monoclinic Ba4Zn3CdO4S4 (Cm) | SevenNet-0+D3(BJ) (machine-learned potential) | G_H: 20.77 GPa | Young's modulus (Voigt–Reuss–Hill average): 55.62 GPa | maximum zone-centre phonon frequency ω_max of the modelled cell: 535.3 cm-1 | mixing enthalpy with respect to P63mc BaCdOS and P63mc BaZnOS: 1.139 meV per atom | VRH Poisson's ratio: 0.339 | longitudinal acoustic velocity (polycrystalline average): 4.168 km/s
orthorhombic Ca2PdPtAu2Al4 (Amm2) | PET-MAD-S 1.6 (machine-learned potential) | G_H: 29.17 GPa | Young's modulus (Voigt–Reuss–Hill average): 78.90 GPa | maximum zone-centre phonon frequency ω_max of the modelled cell: 345.5 cm-1 | mixing enthalpy with respect to I4mm CaPtAuAl2 and I4mm CaPdAuAl2: 0.539 meV per atom | VRH Poisson's ratio: 0.352 | longitudinal acoustic velocity (polycrystalline average): 4.138 km/s
monoclinic KMgSbBr2Cl4 (C2) | PET-OMat-S (machine-learned potential) | G_H: 5.40 GPa | Young's modulus (Voigt–Reuss–Hill average): 14.37 GPa | maximum zone-centre phonon frequency ω_max of the modelled cell: 274.6 cm-1 | mixing enthalpy with respect to P312 KMgSbCl6 and P312 KMgSbBr6: -0.300 meV per atom | VRH Poisson's ratio: 0.331 | longitudinal acoustic velocity (polycrystalline average): 2.786 km/s
Sr3Ca5 (R-3m) | MACE-MPA-0 (machine-learned potential) | G_H: 5.06 GPa | Young's modulus (Voigt–Reuss–Hill average): 13.65 GPa | C11: 29.09 GPa | C12: 9.98 GPa | C13: 6.02 GPa | C33: 33.01 GPa
triclinic Ag3AuSn2S4Te2 (P1) | PET-OMAD-S+D3(BJ) (machine-learned potential) | G_H: 9.74 GPa | Young's modulus (Voigt–Reuss–Hill average): 26.73 GPa | maximum zone-centre phonon frequency ω_max of the modelled cell: 366.9 cm-1 | VRH Poisson's ratio: 0.372 | longitudinal acoustic velocity (polycrystalline average): 2.725 km/s | transverse wave speed c_T in a polycrystalline solid: 1.229 km/s
tetragonal Ta2NbMo13 (P4/mmm) | DFT-PBEsol | G_H: 124.8 GPa | Young's modulus (Voigt–Reuss–Hill average): 323.9 GPa | mixing enthalpy with respect to Pm-3m Nb3Mo13 and Pm-3m Ta3Mo13: -0.174 meV per atom | VRH Poisson's ratio: 0.298 | longitudinal acoustic velocity (polycrystalline average): 6.199 km/s | transverse wave speed c_T in a polycrystalline solid: 3.328 km/s
La2FeCo3As2N2 (Cm) | MACE-MPA-0 (machine-learned potential) | G_H: 58.46 GPa | Young's modulus (Voigt–Reuss–Hill average): 150.0 GPa | maximum zone-centre phonon frequency ω_max of the modelled cell: 520.5 cm-1 | mixing enthalpy with respect to Cmcm LaCo2AsN and Cmcm LaFe2AsN: -1.287 meV per atom | VRH Poisson's ratio: 0.283 | longitudinal acoustic velocity (polycrystalline average): 4.903 km/s
orthorhombic Zr3PtN (Cmcm) | PET-OMAD-S (machine-learned potential) | G_H: 68.06 GPa | Young's modulus (Voigt–Reuss–Hill average): 179.1 GPa | VRH Poisson's ratio: 0.316 | longitudinal acoustic velocity (polycrystalline average): 5.125 km/s | transverse wave speed c_T in a polycrystalline solid: 2.660 km/s | Debye temperature (elastic): 347.0 K
tetragonal AuAlTe2 (I-42d) | DFT (LDA) | G_H: 18.38 GPa | Young's modulus (Voigt–Reuss–Hill average): 50.24 GPa | C11: 79.26 GPa | C12: 55.63 GPa | C13: 54.92 GPa | C33: 75.74 GPa
cubic CsRbV2N4 (F-43m) | DFT-r2SCAN | G_H: 45.32 GPa | Young's modulus (Voigt–Reuss–Hill average): 120.3 GPa | maximum zone-centre phonon frequency ω_max of the modelled cell: 1063 cm-1 | VRH Poisson's ratio: 0.328 | longitudinal acoustic velocity (polycrystalline average): 6.344 km/s | transverse wave speed c_T in a polycrystalline solid: 3.213 km/s
YbNbO4 (I41/amd) | DFT-PBEsol | G_H: 39.29 GPa | Young's modulus (Voigt–Reuss–Hill average): 108.2 GPa | C11: 252.7 GPa | C12: 86.85 GPa | C13: 91.69 GPa | C33: 281.2 GPa
monoclinic NbCl3Br (C2/m) | MACE-MPA-0+D3(BJ) (machine-learned potential) | G_H: 6.97 GPa | Young's modulus (Voigt–Reuss–Hill average): 17.66 GPa | VRH Poisson's ratio: 0.266
orthorhombic MgCdZnS3 (Imm2) | PET-OMat-S (machine-learned potential) | G_H: 22.75 GPa | Young's modulus (Voigt–Reuss–Hill average): 60.39 GPa | VRH Poisson's ratio: 0.327 | longitudinal acoustic velocity (polycrystalline average): 4.975 km/s | transverse wave speed c_T in a polycrystalline solid: 2.521 km/s | Debye temperature (elastic): 295.6 K
Cs2SnPbSe6 (P1) | PET-OMAD-S (machine-learned potential) | G_H: 7.24 GPa | Young's modulus (Voigt–Reuss–Hill average): 18.59 GPa | maximum zone-centre phonon frequency ω_max of the modelled cell: 238.4 cm-1 | VRH Poisson's ratio: 0.284 | longitudinal acoustic velocity (polycrystalline average): 2.181 km/s | transverse wave speed c_T in a polycrystalline solid: 1.198 km/s
tetragonal Ca3PClBr2 (P4/mmm) | DFT-PBEsol | G_H: 26.67 GPa | Young's modulus (Voigt–Reuss–Hill average): 65.79 GPa | C11: 99.59 GPa | C12: 14.08 GPa | C13: 12.13 GPa | C33: 94.53 GPa
CrMn2Al (P4/mmm) | MACE-MPA-0 (machine-learned potential) | G_H: 98.87 GPa | Young's modulus (Voigt–Reuss–Hill average): 238.4 GPa | C11: 247.6 GPa | C12: 87.97 GPa | C13: 77.30 GPa | C33: 235.4 GPa